scalar-relativistic CCSD(T) run on Ti–Cs pair (neutral atoms, isolated), lowest state found, impact parameter b = 0, vs. E_cm (remark: not checked against measurements; a point of its curve is missing) finished: distance of closest approach (at 30 eV) = 1.488 Å